compound, space group, system, method, result
MgZn4O5, "I-4m2, no. 119", -, PBE, average volume per atom 12.3 Å³/atom
AlSb, "P4/mmm, no. 123", with the lattice vectors of GaSb, r2SCAN, average nearest-neighbor distance 2.686 angstrom; average distance from the Al site to its 6 nearest neighbors 2.883 angstrom